When HfTaSi (hafnium tantalum silicide) (No. 46) is calculated with HSE06 hybrid DFT, the calculated energy band gap is 0.00 eV.
We ran r2SCAN meta-GGA on PtSiGe (P4/nmm) (1 + 1 superlattice) and found that its calculated energy band gap is 0.00 eV.